DFT results

We ran r²SCAN on InTi2HfC (P4/mmm) and found that its Drude plasma frequency is 2.71 eV, its root-mean-square Fermi velocity is 2.97 ×10⁵ m/s, its ρ·λ is 21.1 ×10⁻¹⁶ Ω m², its minimum plasma frequency is 2.68 eV, its max. plasma freq. is 2.78 eV and its product of bulk resistivity and mean free path (ρ_0λ) along the optimal axis is 21.0 ×10⁻¹⁶ Ω m².
We ran r²SCAN on GaZn2Pt2Ti (Pmc2_1) and found that its Drude plasma frequency is 2.93 eV, its root-mean-square Fermi velocity is 4.11 ×10⁵ m/s, its ρ·λ is 25.5 ×10⁻¹⁶ Ω m², its minimum plasma frequency is 1.52 eV, its max. plasma freq. is 4.30 eV and its product of bulk resistivity and mean free path (ρ_0λ) along the optimal axis is 13.2 ×10⁻¹⁶ Ω m².
We ran r2SCAN+rVV10 on Bi2AuSe (R-3m) and found that its Drude plasma frequency is 7.96 eV, its root-mean-square Fermi velocity is 11.8 ×10⁵ m/s, its ρ·λ is 9.60 ×10⁻¹⁶ Ω m², its minimum plasma frequency is 7.61 eV, its max. plasma freq. is 8.13 eV and its product of bulk resistivity and mean free path (ρ_0λ) along the optimal axis is 9.36 ×10⁻¹⁶ Ω m².
We ran r²SCAN on ScZr2Ru2 (Cmcm) and found that its Drude plasma frequency is 3.78 eV, its root-mean-square Fermi velocity is 4.91 ×10⁵ m/s, its ρ·λ is 17.8 ×10⁻¹⁶ Ω m², its minimum plasma frequency is 2.43 eV, its max. plasma freq. is 4.37 eV and its product of bulk resistivity and mean free path (ρ_0λ) along the optimal axis is 12.8 ×10⁻¹⁶ Ω m².
We ran r²SCAN on Pd4Ca3Sr2 (P2_1/c) and found that its Drude plasma frequency is 2.52 eV, its root-mean-square Fermi velocity is 4.10 ×10⁵ m/s, its ρ·λ is 33.7 ×10⁻¹⁶ Ω m², its minimum plasma frequency is 2.40 eV, its max. plasma freq. is 2.57 eV and its product of bulk resistivity and mean free path (ρ_0λ) along the optimal axis is 31.4 ×10⁻¹⁶ Ω m².
We ran r²SCAN on Ir4MgSc5 (P4/mmm) and found that its Drude plasma frequency is 3.24 eV, its root-mean-square Fermi velocity is 4.40 ×10⁵ m/s, its ρ·λ is 22.7 ×10⁻¹⁶ Ω m², its minimum plasma frequency is 3.18 eV, its max. plasma freq. is 3.36 eV and its product of bulk resistivity and mean free path (ρ_0λ) along the optimal axis is 22.7 ×10⁻¹⁶ Ω m².
We ran r²SCAN on U3CaP4 (Cmmm) and found that its Drude plasma frequency is 2.21 eV, its root-mean-square Fermi velocity is 2.40 ×10⁵ m/s, its ρ·λ is 30.3 ×10⁻¹⁶ Ω m², its minimum plasma frequency is 2.07 eV, its max. plasma freq. is 2.38 eV and its product of bulk resistivity and mean free path (ρ_0λ) along the optimal axis is 27.0 ×10⁻¹⁶ Ω m².
We ran r²SCAN on CaOs4Si2 (Cmmm) and found that its Drude plasma frequency is 2.27 eV, its root-mean-square Fermi velocity is 4.34 ×10⁵ m/s, its ρ·λ is 43.1 ×10⁻¹⁶ Ω m², its minimum plasma frequency is 1.04 eV, its max. plasma freq. is 3.06 eV and its product of bulk resistivity and mean free path (ρ_0λ) along the optimal axis is 26.0 ×10⁻¹⁶ Ω m².
When Fe5Cr2 (I4/mmm) is calculated with r²SCAN, the Drude plasma frequency is 3.04 eV, the root-mean-square Fermi velocity is 2.75 ×10⁵ m/s, the ρ·λ is 18.2 ×10⁻¹⁶ Ω m², the minimum plasma frequency is 0.63 eV, the max. plasma freq. is 3.70 eV and the product of bulk resistivity and mean free path (ρ_0λ) along the optimal axis is 12.5 ×10⁻¹⁶ Ω m².
We ran r²SCAN on AuRh2Ta (P4/mmm) and found that its Drude plasma frequency is 2.76 eV, its root-mean-square Fermi velocity is 6.21 ×10⁵ m/s, its ρ·λ is 46.6 ×10⁻¹⁶ Ω m², its minimum plasma frequency is 2.30 eV, its max. plasma freq. is 2.96 eV and its product of bulk resistivity and mean free path (ρ_0λ) along the optimal axis is 41.7 ×10⁻¹⁶ Ω m².
We ran r²SCAN on GaMn4Se8 (F-43m) and found that its Drude plasma frequency is 2.20 eV, its root-mean-square Fermi velocity is 4.24 ×10⁵ m/s, its ρ·λ is 47.0 ×10⁻¹⁶ Ω m² and its degree of transport spin polarisation is 93 %.
When Al4Ga3Sr2Si (P-4m2) is calculated with r²SCAN, the Drude plasma frequency is 4.78 eV, the root-mean-square Fermi velocity is 9.14 ×10⁵ m/s, the ρ·λ is 22.1 ×10⁻¹⁶ Ω m², the minimum plasma frequency is 1.73 eV, the max. plasma freq. is 5.72 eV and the product of bulk resistivity and mean free path (ρ_0λ) along the optimal axis is 15.9 ×10⁻¹⁶ Ω m².